Computed values

Task: estimate the PBEsol result for Zn2Mg6Te7I [Cm] (two dopants in close proximity).
Answer: shortest I–I distance 6.118 Å